{"formula": "triclinic C10H20I2Si2", "sg": "P-1, no. 2", "xc": "r2SCAN+rVV10 shifted to the HSE06 gap", "onset of direct absorption at 1 per μm [eV]": 3.42, "calculated onset above band gap [eV]": 0.01, "onset of direct absorption at 10 per μm [eV]": 3.43, "direct absorption at 589 nm [per μm]": 0.00, "efficiency of an ideal solar cell 0.5 μm thick by direct absorption [%]": 1.6}
{"formula": "orthorhombic CoF4Na2", "sg": "Pbam, no. 55", "xc": "r2SCAN+U shifted to the HSE06 gap", "onset of direct absorption at 1 per μm [eV]": 6.45, "calculated onset above band gap [eV]": 1.37, "onset of direct absorption at 10 per μm [eV]": 7.93, "direct absorption at 589 nm [per μm]": 0.00, "efficiency of an ideal solar cell 0.5 μm thick by direct absorption [%]": 0.0}